Calculated properties

Formula & Symmetry & System & Theory & Calculated energy band gap [eV] \\
\hline
La6As2SbBi3 & C2/m & -2% (010) biaxial strain & PBEsol & 0.00 \\